crystal & space group & functional & energy spacing of the two uppermost valence bands [eV] \\
\hline
Cs2TiIBr5 & I4mm & r²SCAN+rVV10 & 0.00 \\